DFT results

We ran PBEsol ΔSCF on r2SCAN+rVV10 geometries on a C atom (in C4H12N2Si; bonded to 2 H and N) of the adsorbed product of the step N-SiH(NMe2)2* + H → N-SiH(NMe2)(NMeCH2)* + H2 (earlier: SiH(NMe2)3 binds at N-H and loses NMe2 as HNMe2) on β-Si₃N₄ (0001) with surface densities of 6.0 nm⁻² for NH₂ and 6.0 nm⁻² for NH (coverage 0.67 × 10¹⁴ cm⁻²) (remark: not checked against measurements; the product may have lower forms; less sure, as electrons probably drifted into a level that the hole pulls down; about the mean of a spin-split line) and found that its C 1s binding energy shift with respect to C bound to 3 H and one N in gaseous tris(dimethylamino)silane is -2.45 eV.